RuIrNiAl3 in No. 156
functional: PET-OMat-S (machine-learned potential)
C44: 76.57 GPa
Hill-averaged Poisson ratio: 0.299
aggregate compressional wave velocity VP: 5.846 km/s
isotropic aggregate VS: 3.129 km/s
Debye temperature ΘD from the average sound velocity: 441.1 K

V2PdN in No. 194
functional: PET-MAD-S 1.6 (machine-learned potential)
C44: 56.19 GPa
Hill-averaged Poisson ratio: 0.366
aggregate compressional wave velocity VP: 6.213 km/s
isotropic aggregate VS: 2.856 km/s
Debye temperature ΘD from the average sound velocity: 424.8 K